Computed values

initially bare amorphous HfO2, after adsorbing 15.1 HF per nm², 1.20 nm² cell by r2SCAN+rVV10 (remark: a rebuilt layer, which a real surface needn't reach; one patch of a glass that a learned potential made) -> mean Bader charge (added F bonded to 1 Hf) -0.75 e, mean F-Hf bond length (added F bonded to 1 Hf) 1.999 Å